According to r²SCAN, CoTl8O in P4/nmm has a net magnetization of 0.00 Bohr magnetons per atom.
At the HSE06+D3 level, LuBi3O4Se2 in Cm shows a net magnetization of 0.00 Bohr magnetons per atom.